Formula; Symmetry; System; Method; Result
trigonal Ag₂InGaO₄; P3̄m1; (011̄1) face, a half layer of Ga termination above O; r2SCAN; surface energy 0.95 J/m²
wurtz-stannite Ag₂CdSiS₄; -; neutral vacant cadmium site, Cd-rich limit; r2SCAN; formation energy 2.91 eV